Computed values

r2SCAN gives Sr2CoCr2O6 [I4/mmm] a net moment of 0.9 μB/atom. LDA predicts that lanthanum oxyselenide [P-3m1] ([0001] axis strained uniaxially by +1%) has a hole mass (harmonic mean over directions) of 0.929 m_e. PBE+D3(BJ) gives chromium trioxide [Ama2] (+3% uniaxial deformation along [100], cell otherwise fixed) (remark: doubtful) a hole mass (harmonic mean over directions) of 2.546 m_e. LDA gives KLaTiO4 [P4/nmm] ((001) biaxial strain, ε = +0.8%) (remark: doubtful) a hole mass (harmonic mean over directions) of 5.494 m_e.